Computed values

Q: What does r2SCAN on HSE06 geometries give for the As_N–As_N center in wurtzite gallium nitride (P63mc) (charge +1, spin 1/2, about Cs symmetry, nucleus: Ga with 4 N at 1.93 to 1.95 Å, 5.05 Å from the atom with the most spin, mean of 2 alike)?
A: The quadrupole coupling eQVzz/h of ⁶⁹Ga is -5.78 MHz and the net spin on the atom (in its Voronoi cell) is 0.005 electrons.